{"formula": "free-standing (110) slab of monoclinic (P21/c) ZrO2 with 8 cation layers", "case": "1 O adsorbed as peroxide per 39 Å² cell on each surface", "xc": "r²SCAN+rVV10", "remark": "not checked against measurements; rough", "triplet energy relative to the singlet [eV]": 3.5}
{"formula": "a free-standing (010) film of 6 cation layers cut from polar orthorhombic (Pca21) HfO2", "case": "polar axis c, bare", "xc": "r²SCAN+rVV10", "remark": "not checked against measurements; rough", "triplet energy relative to the singlet [eV]": 4.9}